Calculated properties

When strontium disilicide (P4332) is calculated with PBE, the D_calc is 3.38 g/cm³, the formation energy ΔE_cp relative to the most competing phases is -26 meV per atom, the cohesion energy is 3.94 eV atom⁻¹ and the DOS(E_F) is 0.206 per eV per atom. Experimentally, it has a density of 3.35 g/cm³ (cubic).

When Pd6In5 (P3m1) is calculated with a learned potential, on a structure that the potential relaxed and DFT didn't, the mean atomic volume of the structure optimised with a machine-learned potential and not with DFT is 17.62 Å³/atom, the MLFF formation energy E_form of the MLFF-optimised structure without DFT re-optimisation is -0.575 eV atom⁻¹ and the machine-learned force field energy above the hull of competing phases (MLFF-optimised geometry, not optimised by DFT) is 59 meV per atom.